{"compound": "In6CdMg2Ge3P12", "space_group": "I222", "method": "DFT-r2SCAN", "volume [Å³/atom]": 23.9}
{"compound": "TlPd2Fe6LaSb24", "space_group": "P2", "method": "DFT-PBEsol", "magnetic moment [μB/atom]": 0.00}
{"compound": "Hf2NbAl", "space_group": "Cmcm", "method": "DFT-r2SCAN", "formation energy [eV/atom]": -0.24}
{"compound": "YAlB2O6", "space_group": "R-3", "system": "temperature: 300", "method": "DFT-r2SCAN", "lattice thermal conductivity along c at 300 K by the Boltzmann equation in r2SCAN [W/(m K)]": 9.89}